Calculated properties

HSE06 gives La on Hf's site next to Zr on Hf's site in monoclinic HfO2 in P21/c (net spin 1 μB at charge 0 and 0 μB at charge -1) (remark: the host also self-traps holes; from an extrapolated curve; such barriers missed their lab check, and real ones can be far lower) a classical capture barrier from the configuration-coordinate curves (hole capture at charge -1) of 0.03 eV and a Marcus capture barrier (hole capture at charge -1) of 0.06 eV.

HSE06 gives the As–C complex (As_Si–C_O) in α-quartz SiO2 in P3221 (spin state with total moment 1 μB for defect charge +2 and 0 μB for defect charge +1) (remark: it has rearranged away from the named sites; the same atoms are lower as another defect; such barriers missed their lab check, and real ones can be far lower) a classical capture barrier from the configuration-coordinate curves (hole capture at charge +1) of 0.01 eV and a Marcus capture barrier (hole capture at charge +1) of 0.02 eV.

r2SCAN gives a vacancy on the O sublattice in α-quartz GeO2 in P3121 (spin state with total moment 0 μB for defect charge +2 and 1 μB for defect charge +1) (remark: one charge is never the lowest (negative U); one vibration describes it poorly; from an extrapolated curve; such barriers missed their lab check, and real ones can be far lower) a classical capture barrier from the configuration-coordinate curves (electron capture at charge +2) of 0.44 eV, a Marcus capture barrier (electron capture at charge +2) of 0.07 eV and a Marcus capture barrier (hole capture at charge +1) of 0.03 eV.

r2SCAN predicts that substitutional Sn on the Y site in cubic Y2O3 (6-coordinate Y site, mean Y–O bond length 2.28 Å, spin-only moments 0 μB (charge +1) and 1 μB (charge 0)) (remark: one charge is never the lowest (negative U); from an extrapolated curve; such barriers missed their lab check, and real ones can be far lower) has a classical capture barrier from the configuration-coordinate curves (electron capture at charge +1) of 0.00 eV and a Marcus capture barrier (electron capture at charge +1) of 0.01 eV.

HISS gives interstitial Al in wurtzite AlN in P63mc (net spin 1 μB at charge 0 and 0 μB at charge -1, in a metastable form at charge 0) (remark: such barriers missed their lab check, and real ones can be far lower) a classical capture barrier from the configuration-coordinate curves (electron capture at charge 0) of 0.00 eV and a Marcus capture barrier (electron capture at charge 0) of 0.00 eV.

HSE06 predicts that substitutional Ru on the In site in bixbyite In2O3 (6-coordinate In site, mean In–O bond length 2.18 Å, spin-only moments 3 μB (charge +2) and 2 μB (charge +1)) (remark: such barriers missed their lab check, and real ones can be far lower) has a classical capture barrier from the configuration-coordinate curves (electron capture at charge +2) of 0.12 eV and a Marcus capture barrier (electron capture at charge +2) of 0.11 eV.

HISS gives substitutional Co on the La site in hexagonal La2O3 in P-3m1 (μ_tot(q = -1) = 3 μB, μ_tot(q = -2) = 2 μB, q = -2 in a metastable atomic configuration) (remark: it has rearranged away from the named sites; the carrier changes its orbital on the way; a real capture probably passes through an excited state; one vibration describes it poorly; from an extrapolated curve; such barriers missed their lab check, and real ones can be far lower) a classical capture barrier from the configuration-coordinate curves (electron capture at charge -1) of 0.09 eV and a Marcus capture barrier (electron capture at charge -1) of 0.06 eV.

DD-r²SCAN predicts that substitutional Cd on the Zr site in monoclinic ZrO2 (spin state with total moment 1 μB for defect charge -1 and 0 μB for defect charge -2) (remark: one charge is never the lowest (negative U); the carrier changes its orbital on the way; such barriers missed their lab check, and real ones can be far lower) has a classical capture barrier from the configuration-coordinate curves (electron capture at charge -1) of 1.75 eV and a Marcus capture barrier (electron capture at charge -1) of 2.32 eV.

DD-r²SCAN gives Ge on Mg's site in MgO in Fm-3m (net spin 1 μB at charge +1 and 0 μB at charge 0) (remark: one charge is never the lowest (negative U); such barriers missed their lab check, and real ones can be far lower) a classical capture barrier from the configuration-coordinate curves (electron capture at charge +1) of 0.69 eV, a Marcus capture barrier (electron capture at charge +1) of 0.57 eV, a classical capture barrier from the configuration-coordinate curves (hole capture at charge 0) of 2.42 eV and a Marcus capture barrier (hole capture at charge 0) of 1.48 eV.

r2SCAN predicts that Ir on Ti's site in rutile TiO2 in P42/mnm (net spin 3 μB at charge +2 and 2 μB at charge +1) (remark: depends on the cell's size; the host also self-traps holes; such barriers missed their lab check, and real ones can be far lower) has a classical capture barrier from the configuration-coordinate curves (hole capture at charge +1) of 0.01 eV and a Marcus capture barrier (hole capture at charge +1) of 0.01 eV.

r2SCAN gives the Ti–vacancy complex (Ti_Ga–V_O) in monoclinic Ga2O3 (CN(Ga site) = 6 O at 2.00 Å on average, CN(O site) = 3 Ga at 1.87 Å on average, total moment 0 μ_B in the +1 charge state and 1 μ_B in the 0 charge state) (remark: the pair isn't bound at some charges; from an extrapolated curve; such barriers missed their lab check, and real ones can be far lower) a classical capture barrier from the configuration-coordinate curves (electron capture at charge +1) of 0.14 eV and a Marcus capture barrier (electron capture at charge +1) of 0.14 eV.

r2SCAN predicts that substitutional Tc on the Si site in beta-Si3N4 (spin state with total moment 2 μB for defect charge -5 and 1 μB for defect charge -6) (remark: an unsure charge correction; such barriers missed their lab check, and real ones can be far lower) has a classical capture barrier from the configuration-coordinate curves (electron capture at charge -5) of 0.15 eV and a Marcus capture barrier (electron capture at charge -5) of 0.15 eV.

DD-r²SCAN predicts that substitutional Pd on the In site in zinc-blende InP (spin state with total moment 2 μB for defect charge -1 and 1 μB for defect charge -2) (remark: the spin is unsure; from an extrapolated curve; such barriers missed their lab check, and real ones can be far lower) has a classical capture barrier from the configuration-coordinate curves (electron capture at charge -1) of 0.00 eV and a classical capture barrier from the configuration-coordinate curves (hole capture at charge -2) of 1.86 eV.

DD-r²SCAN predicts that the Li–Zn complex (Li_Ga–Zn_Ga) in hexagonal GaN (spin state with total moment 1 μB for defect charge -2 and 0 μB for defect charge -3) (remark: the pair isn't bound at some charges; such barriers missed their lab check, and real ones can be far lower) has a classical capture barrier from the configuration-coordinate curves (electron capture at charge -2) of 0.13 eV, a Marcus capture barrier (electron capture at charge -2) of 0.16 eV and a Marcus capture barrier (hole capture at charge -3) of 0.89 eV.

DD-r²SCAN gives the C–vacancy complex (C_As–V_As) in ZB GaAs (μ_tot(q = 0) = 0 μB, μ_tot(q = -1) = 1 μB, q = 0 in a metastable atomic configuration) (remark: one charge is never the lowest (negative U); such barriers missed their lab check, and real ones can be far lower) a classical capture barrier from the configuration-coordinate curves (electron capture at charge 0) of 0.02 eV and a Marcus capture barrier (electron capture at charge 0) of 0.01 eV.

DD-r²SCAN gives the Cu–vacancy complex (Cu_Zn–V_O) in wurtzite ZnO in P63mc (spin state with total moment 1 μB for defect charge 0 and 0 μB for defect charge -1) (remark: one charge is never the lowest (negative U); the carrier changes its orbital on the way; from an extrapolated curve; such barriers missed their lab check, and real ones can be far lower) a classical capture barrier from the configuration-coordinate curves (hole capture at charge -1) of 0.51 eV.